DFT results

the (20-23)[1-210] symmetric tilt grain boundary in hcp Re by r²SCAN -> closest Re-Re approach 2.49 Å